Q: What does RPBE give for tetragonal Fe5Ni3 (P4/mmm) (remark: on (104))?
A: The RPBE potential of zero charge U_PZC is -0.15 V and the double-layer capacitance (RPBE) is 25.7 μF/cm².